First-principles data

compound & case & method & remark & result \\
\hline
graphite(0001) surface & one impact of a neutral 42 eV Ar atom, incident along the normal, aimed at a point 0.1 Å from the highest C atom, on a line that passes 0.10 Å from C at the top and 1.36 Å from C at the top, slab at 0 K, depths below the host's highest atom, negative above it & r²SCAN molecular dynamics & one trajectory, not a mean & slab kinetic energy at 0.9 fs 0.00 eV; slab kinetic energy at 5.5 fs 0.00 eV; slab kinetic energy at 10.1 fs 0.04 eV; slab kinetic energy at 15 fs 0.96 eV; slab kinetic energy at 19.8 fs 7.65 eV; slab kinetic energy at 22.3 fs 14.43 eV \\
clean Si(100) surface with the p(2×2) buckled-dimer reconstruction & one impact of a neutral 12 eV He atom, incident along the normal, aimed at a point 0.1 Å from the middle of the widest gap between the top atoms, on a line that passes 2.00 Å from Si 1.4 Å below the top and 0.10 Å from Si 2.7 Å below the top, slab at 0 K, depths below the host's highest atom, negative above it & r²SCAN molecular dynamics & one trajectory, not a mean & slab kinetic energy at 0.5 fs 0.00 eV; slab kinetic energy at 3.3 fs 0.00 eV; slab kinetic energy at 6 fs 0.00 eV; slab kinetic energy at 9 fs 0.03 eV; slab kinetic energy at 13.5 fs 1.14 eV; slab kinetic energy at 14.9 fs 2.21 eV \\
bare W(100) & one impact of a neutral 25 eV He atom, incident along the normal, on a line that passes 0.70 Å from W at the top and 1.64 Å from W 1.5 Å below the top, slab at 0 K, depths below the host's highest atom, negative above it & r²SCAN molecular dynamics & one trajectory, not a mean & slab kinetic energy at 0.4 fs 0.00 eV; slab kinetic energy at 2.2 fs 0.00 eV; slab kinetic energy at 4.1 fs 0.00 eV; slab kinetic energy at 6 fs 0.00 eV; slab kinetic energy at 8.1 fs 0.08 eV; slab kinetic energy at 8.6 fs 0.18 eV \\
adsorbate-free monoclinic HfO$_2$($\bar{1}$11) & one impact of a neutral 25 eV Ar atom, incident along the normal, aimed at a point 0.1 Å from the highest atom, which is O, on a line that passes 0.10 Å from O at the top and 1.82 Å from Hf 0.9 Å below the top, slab at 0 K, depths below the host's highest atom, negative above it & r²SCAN molecular dynamics & one trajectory, not a mean & slab kinetic energy at 1.2 fs 0.00 eV; slab kinetic energy at 7.1 fs 0.00 eV; slab kinetic energy at 13.1 fs 0.07 eV; slab kinetic energy at 19.7 fs 2.65 eV; slab kinetic energy at 21.3 fs 4.37 eV; slab kinetic energy at 35.2 fs 9.72 eV \\
clean (111) surface of platinum & one impact of a neutral 6.8 eV Xe atom, 45° off normal, 0 K slab, initial line of flight 1.69 and 0.41 Å from two Pt atoms of the top layer, depth z positive into the slab from the outermost host atom & r²SCAN molecular dynamics & one trajectory, not a mean & slab kinetic energy at 379 fs 0.93 eV \\
rearranged form of amorphous SiO2 with F & one impact of a neutral 50 eV Ar atom, incident along the normal, aimed at a point 0.1 Å from the middle of the widest gap between the top atoms, on a line that passes 1.84 Å from F 0.5 Å below the top and 1.56 Å from O 1.2 Å below the top, slab at 0 K, depths below the host's highest atom, negative above it & r²SCAN molecular dynamics & one trajectory, not a mean; a learned potential made the glass & slab kinetic energy at 254.1 fs 14.49 eV \\
bare Mo(110) & one impact of a neutral 25 eV Ar atom, incident along the normal, on a line that passes 0.87 Å from Mo at the top and 0.84 Å from Mo 2.1 Å below the top, slab at 0 K, depths below the host's highest atom, negative above it & r²SCAN molecular dynamics & one trajectory, not a mean & slab kinetic energy at 1.2 fs 0.00 eV; slab kinetic energy at 7.1 fs 0.00 eV; slab kinetic energy at 13 fs 0.00 eV; slab kinetic energy at 19 fs 0.00 eV; slab kinetic energy at 25.3 fs 0.25 eV; slab kinetic energy at 30 fs 2.95 eV \\
rearranged form of amorphous Si3N4 with F and NH & one impact of a neutral 25 eV Ar atom, incident along the normal, aimed at a point 0.1 Å from the highest Si atom, on a line that passes 0.69 Å from F 0.6 Å above the top and 0.10 Å from Si 0.8 Å below the top, slab at 0 K, depths below the host's highest atom, negative above it & r²SCAN molecular dynamics & one trajectory, not a mean; a learned potential made the glass & slab kinetic energy at 1.2 fs 0.00 eV; slab kinetic energy at 7.1 fs 0.00 eV; slab kinetic energy at 13.1 fs 0.07 eV; slab kinetic energy at 19.7 fs 3.32 eV; slab kinetic energy at 29.1 fs 13.62 eV; slab kinetic energy at 42.2 fs 8.67 eV \\